Task: estimate the PBEsol result for NiCu [P-6m2].
Answer: heat of formation 0.02 eV per atom

Task: estimate the SevenNet-l3i5 (machine-learned potential) result for AgCuGeS3 [Cm].
Answer: heat of formation -0.27 eV per atom